Calculated properties

| formula | system | theory | remark | result |
|---|---|---|---|---|
| bare β-Si3N4(0001) | C atom (in C4H10AlO; bonded to H, O and 2 C) of the adsorbed product of the step AlMe2(OiPr) → AlMe(OiPr)* + Me*, coverage 0.67 per nm² | PBEsol ΔSCF on r²SCAN+rVV10 geometries | not checked against measurements; the surface is metastable, as it has a lower form; the product may have lower forms | C 1s CLS (zero at C attached to H, O and 2 C in gas-phase Me2AlOiPr) 0.58 eV |
| α-cristobalite SiO2(101) with 4.9 Q³ silanols/nm² | C atom (in C4H10InO3; bonded to 2 H, O and C) of the adsorbed product of the step O-InEt2* + O3 → O-InEt(OOOEt)* (earlier: InEt3 binds at O-H and loses Et as C2H6), coverage 0.61 per nm² | r²SCAN ΔSCF on r²SCAN+rVV10 geometries | not checked against measurements; the product may have lower forms | core-level C 1s binding-energy shift (relative to C bonded to 3 H and C in gaseous InEt3) 1.63 eV; initial-state part of the C 1s shift (relative to C bonded to 3 H and C in gaseous InEt3) 2.35 eV; final-state (screening) part of the C 1s shift (relative to C bonded to 3 H and C in gaseous InEt3) -0.72 eV |
| α-Al2O3 (0001) (hydroxylated, bridging OH: 15.3 nm⁻²) | C atom (in C4H10AlO3; bonded to 2 H, C and Al; one of 2 alike) of the adsorbed product of the step O-AlEt2* + O3 → O-AlEt(CH2CH2-OOOH)* (earlier: AlEt3 monomer binds at O-H and loses Et as C2H6), coverage 0.73 per nm² | HSE06 ΔSCF on r²SCAN+rVV10 geometries | not checked against measurements; the product may have lower forms | C 1s binding energy shift relative to C bonded to 2 H, C and Al in gas-phase triethylaluminum -2.02 eV |
| SiO2 on 4H-SiC(1-100) | C atom (bonded to 4 Si at 1.80 to 1.91 Å; 1.8 Å from the defect's centre; 0.3 Å into the 4H-SiC from the interface) at a Si dangling bond (backed by three C) (charge +1; 0.6 Å into the 4H-SiC from the interface) in a stack | r²SCAN ΔSCF on HSE06 geometries | atoms' shifts narrowly missed their lab check; one small model of the interface | C 1s CLS vs. the same atom with the defect absent 1.02 eV |